{"compound": "clean (010)-oriented NiSi surface (Pnma convention, b shorter than a and c)", "system": "surface Ni atom (bonded to 4 Si, and to O of the adsorbate; level with the adsorbate-free surface's top heavy atom) beside reacted O3 (split into O (on Si) and 2 × O (on Ni and Si)), adsorbed at a surface density of 0.89 × 10¹⁴ per cm²", "method": "RPBE ΔSCF on r²SCAN+rVV10 geometries", "remark": "its lab check passed, but had no case like this; the thin slab distorts; the surface is metastable, as it has a lower form; its calibration, in a metal, may not carry over; other products may be lower", "core-level Ni 2p3/2 binding energy (from the Fermi level, calibrated to one measured line) [eV]": 852.52}
{"compound": "additional gallium atom in an a-C:H matrix with 36 atomic percent hydrogen", "system": "total cell charge 0, mean over cells of the lowest-energy site", "method": "r2SCAN meta-GGA", "remark": "not checked against measurements; the glass is a bond-switching model; charge or spin leaves the guest in some cells; the glass settled further in some cells", "solution energy (against bulk Ga) [eV]": 2.00, "solution energy (against a free Ga atom) [eV]": -0.84}
{"compound": "H/GaN(0001)", "system": "reaction Mg(C5H5)2(g) + H* → MgC5H5* + C5H6(g) (exchange with a surface group; the molecule's C atom bonds to the surface group's H atom, and the rest of the molecule stays on the surface) at a surface Ga atom, 3/4 ML H, 1.05 nm² supercell", "method": "HSE06-D3(BJ)//r²SCAN+rVV10", "remark": "not checked against measurements; other bonds change too", "overall barrier (largest rise from any state to a later one, desorption included) [eV]": 1.96}
{"compound": "nitrogen vacancy near the Al2O3/GaN(0001) interface", "system": "GaN (0001) Ga-face against Al2O3, interface 1, 1.5 Å into GaN, site bonded to 4 Ga", "method": "HSE06 hybrid DFT", "remark": "one site in one model; one charge is only metastable; the defect moves or rebonds away from this site; includes a wider rearrangement of the stack; this method missed its lab check", "transition level above valence band of amorphous Al2O3 (+1/-1) [eV]": 3.73, "transition level below conduction band of amorphous Al2O3 (+1/-1) [eV]": 1.70}
{"compound": "a-SiCN:H with 39 at.% H (modeled as Si36N22C28H54)", "system": "reaction Si-C + H2S → Si-SH + H-C of one molecule with one Si-C bond, at one 1.89 Å bond picked for a low transition state and for a low product, with the attacked Si bonded to 1 H, 1 N and 2 C, and the leaving C to 1 H and 3 Si at angles of 90°, 110° and 146° to the bond, at the transition state", "method": "r²SCAN+rVV10", "remark": "the glass is a bond-switching model", "Bader charge of the attacked Si [e]": 2.64, "Bader charge of the leaving C [e]": -1.55, "Bader charge of the molecule's S [e]": -0.55, "Bader charge of the transferred H [e]": 0.17}
{"compound": "otherwise clean GaN(10-10), with one Al atom in the nearest like top site that isn't bonded to the site", "system": "reaction CH3* + H* → CH4(g) (recombinative desorption) at two bonded surface atoms (Ga-CH3 and N-H), lateral cell area of 1.32 nm²", "method": "r²SCAN+rVV10", "Bader charge of the reacting Ga atom at the transition state [e]": 1.65, "Bader charge of the reacting N atom at the transition state [e]": -1.62, "Bader charge of the reacting H atom at the transition state [e]": 0.35, "Bader charge of the reacting C atom at the transition state [e]": -0.47}
{"compound": "O-vacancy defect near the interface of an amorphous ZrO2 film on amorphous SiO2", "system": "d = 3.1 Å from interface 1 into a-SiO2, local coordination 2 × Si", "method": "HSE06 hybrid DFT", "remark": "one site in one model; this method missed its lab check; includes rebonding", "mass-weighted displacement ΔQ between the charge states (+2/0) [amu^½ Å]": 18.3}
{"compound": "NiCp2 adsorbed on bare Si(100), with buckled dimers (p(2×2))", "system": "coverage 0.85 per nm², intact", "method": "r²SCAN+rVV10", "remark": "this method missed its lab check; partly dissociated, with a bond stretched by over 18%", "adsorption energy (negative if bound) [eV]": -2.76}
{"compound": "hydroxylated (0001) surface of α-Al2O3 with a bridging OH density of 15.3 nm⁻²", "system": "Hf atom (in C3H8HfN; bonded to N, and to 3 O of the surface) of the adsorbed product of the step O-H* + (O)2Hf(NEtMe)2* → (O)3Hf(NEtMe)* + HNEtMe (earlier: Hf(NEtMe)4 binds at O-H and loses NEtMe as HNEtMe, then the grafted group loses NEtMe as HNEtMe to another O-H), adsorbed at a surface density of 0.73 × 10¹⁴ per cm²", "method": "r²SCAN ΔSCF on r²SCAN+rVV10 geometries", "remark": "not checked against measurements; the product may have lower forms; less sure for a transition metal in a compound", "core-level Hf 4f7/2 binding-energy shift (relative to Hf bonded to 4 N in gaseous Hf(NEtMe)4) [eV]": -0.52, "initial-state part of the Hf 4f7/2 shift (relative to Hf bonded to 4 N in gaseous Hf(NEtMe)4) [eV]": -0.26, "final-state (screening) part of the Hf 4f7/2 shift (relative to Hf bonded to 4 N in gaseous Hf(NEtMe)4) [eV]": -0.26}
{"compound": "the reaction Si2H6* + Br* → SiH3SiH2* + HBr* on Si-terminated Mo3Si(110)", "method": "RPBE//rev-vdW-DF2", "remark": "an adsorbate has partly split", "activation barrier from the separately adsorbed reactants [eV]": 0.93}
{"compound": "amorphous oxide of In and Ga in the atomic ratio 1:1", "system": "In atom (bonded to 5 O; to 6 O without the defect; 2.55 Å from the defect) at an O vacancy (charge 0; the missing O was bonded to 4 In; nearest metals In at 1.7 Å, In at 2.1 Å, In at 2.5 Å, In at 2.6 Å and Ga at 3.8 Å)", "method": "LAK on r²SCAN geometries", "remark": "such values missed their lab check, which had only other elements; a learned potential made the glass; includes a lasting rearrangement of the glass", "quadrupole coupling C_Q of ¹¹⁵In [MHz]": 293}
{"compound": "aqueous cleavage of the Si-O bond of SiH-O at a corner of the cage Si4O6, whose other corners bear H (a cluster model of hydrogen silsesquioxane) by acid hydrolysis with H3O⁺", "system": "3 additional explicit water molecules, 1 M etchant, associative mechanism", "method": "LC-ωPBE-D3(BJ)/SMD//B3LYP-D4", "remark": "this method missed its lab check; the change with temperature is unreliable; probably too high, as the hydronium must stay beside the bond", "log10 of the Eyring rate per bond in s⁻¹ (80 °C, 1 mol/L of etchant)": 1.6, "log10 of the Eyring rate per bond in s⁻¹ (160 °C, 1 mol/L of etchant)": 1.8}
{"compound": "Ru(0001) under 3% of biaxial tension", "method": "RPBE", "work function [eV]": 4.70}
{"compound": "gas-phase reaction Zr(iPr)4 → ZrH(iPr)3 + propene", "method": "r²SCAN-D4//PBE0-D3(BJ)", "remark": "not checked against measurements", "reaction enthalpy at 298 K [kJ/mol]": 103.1}
{"compound": "zb-GaN:In with In on 4.17% of cation sites", "system": "fully relaxed Ga46In2N48 supercell, one special quasi-random structure", "method": "r²SCAN+rVV10", "remark": "not checked against measurements", "energy relative to the wurtzite phase [meV per formula unit]": 13.9}
{"compound": "amorphous In-Ga-Zn oxide (In:Ga:Zn = 5:1:6)", "system": "metal atom (of those within 4 Å) whose 1s level changes most at an O vacancy (charge +2)", "method": "HSE06 ΔSCF on r²SCAN geometries", "remark": "not checked against measurements; a learned potential made the glass; without the cell's charged background, about 0.2 eV higher per unit of positive charge; some sites include a lasting rearrangement of the glass", "core-level Zn 2p binding-energy shift (relative to its element's mean in the defect-free film, mean over 8 sites where that is Zn) [eV]": 0.43, "core-level Zn 2p binding-energy shift (relative to its element's mean in the defect-free film, lowest of 8 sites where that is Zn) [eV]": -0.32, "core-level Zn 2p binding-energy shift (relative to its element's mean in the defect-free film, highest of 8 sites where that is Zn) [eV]": 0.96}
{"compound": "the aqueous half-reaction [Te(OH)6] + 2 e⁻ ⇌ [TeO2(OH)2]²⁻ + 2 H2O", "method": "PBE0-D3(BJ)/SMD//B3LYP-D4 with no outer waters and a literature proton hydration energy", "remark": "the same calculation in ωB97M-V/SMD missed its lab check; the method's mean absolute error on like measurements is 0.38 V", "standard reduction potential vs SHE [V]": 0.10}
{"compound": "hafnon (HfSiO4)", "system": "H_i–H_i, lowest-energy configuration for each charge state", "method": "DD-r²SCAN", "remark": "not checked against measurements", "relaxation volume (charge -2, Fermi level at the valence band top) [Å³]": 4.5, "relaxation volume (charge -2, Fermi level at the conduction band bottom) [Å³]": -3.3, "slope of the formation energy with tensile biaxial strain in the (001) plane (charge -2, Fermi level at the valence band top) [meV/%]": 45, "slope of the formation energy with tensile strain under uniaxial stress along [100] (charge -2, Fermi level at the valence band top) [meV/%]": 21}
{"compound": "aqueous equilibrium [PbF3]⁻ + F⁻ + H2O ⇌ [PbF4(H2O)]²⁻", "method": "PBE0-D3(BJ)/SMD//B3LYP-D4 with 12 explicit outer waters", "remark": "the same calculation in ωB97M-V/SMD missed its lab check; the method's mean absolute error on like measurements is 2.2 log units", "log10 of the binding constant at 25 °C": -3.1}
{"compound": "reaction CaF2(g) + e⁻ → CaF⁺(g) + F(g) + 2e⁻", "method": "B2GP-PLYP-D3(BJ)//ωB97X-D3(BJ)", "remark": "not checked against measurements", "thermochemical threshold energy at 0 K [eV]": 11.80}
{"compound": "W", "space_group": "Im-3m", "system": "Mn on W's site", "method": "r2SCAN meta-GGA", "remark": "it's magnetic in only some functionals", "relaxation volume (216-site supercell) [Å³]": -2.2, "distance from the defect atom to the nearest W atom [Å]": 2.75, "Bader charge of the Mn defect atom [e]": 0.38, "local magnetic moment of the Mn defect atom along the cell's [μB]": 3.17}
{"compound": "amorphous Si3N4 with 4.3 NH2 and 4.3 NH per nm²", "system": "tricarbonyl(trimethylenemethane)ruthenium adsorbed on a full inhibitor layer of acetic acid (bound by AcOH + NH2* → C2H3O2* + NH3; 4.3 per nm²), less one molecule per cell,, 1.16 nm² cell", "method": "r²SCAN+rVV10", "remark": "not checked against measurements; one patch of a glass that a learned potential made; the slab has a lower form", "molecular adsorption energy (negative if bound) [eV]": -0.70}
{"compound": "overlayer of CHC species on the ZrSi2(021) slab terminated by Si atoms (bulk axes c < a < b)", "system": "lateral cell area: 0.92 nm²", "method": "rev-vdW-DF2", "remark": "the surface itself rearranges; lies above a mixture of thinner and denser layers in rev-vdW-DF2", "work function (7.6 per nm²) [eV]": 4.03, "mean Bader charge per adsorbate (7.6 per nm²) [e]": -1.90, "work function (8.7 per nm²) [eV]": 3.90, "mean Bader charge per adsorbate (8.7 per nm²) [e]": -1.85, "work function (10.9 per nm²) [eV]": 3.66, "mean Bader charge per adsorbate (10.9 per nm²) [e]": -1.71}
{"compound": "oxidative attack of HO2⁻ on the Ge–H bond of the germanium model cluster GeH(GeH3)F-H in water", "system": "3 more waters included explicitly, 1 mol dm⁻³ etchant, oxidation proceeds stepwise", "method": "ωB97M-V/C-PCM//B3LYP-D4", "remark": "this method missed its lab check; probably too high, as this functional overestimates saddles with a long O-O bond", "Gibbs energy of the second transition state relative to the separated reactants (H-O forms, Ge-H breaks and O-O breaks, 25 °C) [kJ/mol]": 99.7}